{"compound": "transformation of surface-bound Ti(NH)F2 into surface-bound Ti(HF)NF on the nitrogen/titanium-terminated (100) face of TiN", "method": "optB88-vdW//rev-vdW-DF2", "remark": "this method puts whole depositions too far uphill", "reaction energy with each species adsorbed separately [eV]": 2.67}